According to LDA, B5N3P2 [Cm] (remark: doubtful: it includes the strain energy of another functional's geometry) has an E_form of -0.7 eV atom⁻¹. At the rVV10 level, CdSeSnTe [P3m1, no. 156] shows an E_form of -0.3 eV atom⁻¹. According to PET-OMAD-S (machine-learned potential), Li2PdAl [F-43m] has a Voigt–Reuss–Hill shear modulus of 30.48 GPa, a Young's modulus (Voigt–Reuss–Hill average) of 79.94 GPa, an elastic stiffness constant C11 of 91.57 GPa, an elastic stiffness constant C12 of 60.21 GPa, an elastic stiffness constant C44 of 47.45 GPa and a Voigt-Reuss-Hill Poisson ratio ν_VRH of 0.311. According to r2SCAN+D3(BJ), H4PtSr [Immm, no. 71] has a direction-averaged optical dielectric constant of 4.943 and a direction-averaged n(0) of 2.223. According to PET-MAD-S 1.6+D3(BJ) (machine-learned potential), Br6Cs2LiY [Fm-3m, no. 225] has an average volume per atom of 33 Å3/atom. According to HSE06, ZrHfNb2N4 [P3m1] has a computed electronic band gap of 0.0 eV. At the HSE06 level, BiRuTa [F-43m, no. 216] (using the TaRuSb cell parameters) shows a computed electronic band gap of 1.4 eV. At the HSE06 level, IrSrZn2 [R3m, no. 160] ((0001) in-plane biaxial strain of -3%) shows a computed electronic band gap of 0.0 eV. At the r2SCAN level, Pb3Hg2Se3Te2 [Cm] shows a Voigt–Reuss–Hill shear modulus of 14.56 GPa, a Young's modulus (Voigt–Reuss–Hill average) of 37.25 GPa, a Voigt-Reuss-Hill Poisson ratio ν_VRH of 0.279, a longitudinal sound velocity vl (polycrystalline) of 2.415 km/s, a transverse acoustic velocity vT in polycrystalline form of 1.337 km/s and a Debye temperature derived from elastic moduli of 141.3 K. At the PBEsol level, AgF6KTi [P312, no. 149] (using the KAgZrF6 cell parameters) shows a computed electronic band gap of 2.7 eV. According to HISS, GeOsZr [P-62m, no. 189] has a density of electronic states g(E) within roughly 0.2 eV on either side of the Fermi level of 0.372 states/eV per atom. At the r2SCAN+D3(BJ) level, Cu4Ga2Zr3 [P-62m, no. 189] shows a computed electronic band gap of 0.0 eV.